Simulation summary

cubic perovskite CsMgCl3, at a pressure of 4 GPa; PET-MAD-S 1.6 (machine-learned potential); volume 23.8 A^3/atom